Simulation summary

When CrCu₃ (Pmmn) is calculated with TM (remark: not the ground state), the calculated bandgap is 0.00 eV. When Ta3CrAl2C2 (P3m1) is calculated with LDA, the calculated bandgap is 0.00 eV. We ran MVS on ZrSn₂Se₆ (P3̄1c) and found that its calculated bandgap is 0.61 eV. When CsNaBr2 (P4/nmm) (+0.75% biaxial strain in the (001) plane) is calculated with mTASK, the calculated bandgap is 8.45 eV. When Cd₅HgS₃TeSe₂ (Cm) is calculated with HSE06, the calculated bandgap is 1.09 eV. Experiment gives unstrained Ga0.5In0.5P (alloy, F-43m) a band gap of 1.9 eV (298 K, direct, random alloy (disordered Ga/In)). When InGaP₂ (P3m1) (biaxial ε∥ = -3%, (0001) plane) is calculated with HSE06@PBE, the calculated bandgap is 1.54 eV. We ran MVS on V₂Se₅ (Pmmn) and found that its calculated bandgap is 0.45 eV. We ran r2SCAN on Mn₂MoN (R3m) (biaxial ε∥ = -1%, (112̄0) plane) and found that its calculated bandgap is 0.00 eV.